First-principles data

With PBEsol, we obtain for Bi2Sb2S3Se3 [Pmc21] a directionally averaged hole effective mass (harmonic mean) of 0.456 m_0. Calculations on trigonal RhCo3Ni2 [P3m1, trigonal] with HSE06 yield a computed band gap Eg of 0.00 eV. Calculations on hexagonal Ti2RuAl3(10-10) [P63/mmc, hexagonal] (4.4 Å thin film) with HISS+SOC yield a vacuum work function of 3.69 eV. Calculations on monoclinic Sn2TiS4TeSe [Cm, monoclinic] with r²SCAN+D3(BJ) yield a V/N of 24.5 Å³ per atom. Calculations on triclinic CsS3(010) [P-1, triclinic] (9.1 Å thin film) with HSE06 yield a surface energy per unit area of 0.07 J m⁻². With r2SCAN, we obtain for Nb_Ti (3-fold site) in rhombohedral Ti2WC2 [R3m, rhombohedral] (1/14 substitution) a unit-cell parameter a of 3.043 Å, a unit cell dimension c of 21.79 Å, an average distance from the impurity site to the 3 nearest atoms of 2.118 Å and a relative change in volume per atom of 0.475 %. Calculations on a neutral Mo vacancy (site 2 of 2) in NbMo2Se2Te4 [P3m1] (36-atom cell) with r²SCAN+rVV10 (remark: doubtful: the cells may differ in a second way, such as a distortion that only some of them made, so their differences needn't come from the stated change) yield an average DOS within approximately ±0.4 eV of the Fermi level of 0.497 states/eV per atom. With SG4, we obtain for neutral Ge_Cu (4-fold site) in tetragonal La2Cu3PtGe4 [P-4m2, tetragonal] (supercell size: 30 atoms, reference: pure elements) (remark: doubtful: it includes the strain energy of another functional's geometry) a formation energy E_f of -0.03 eV.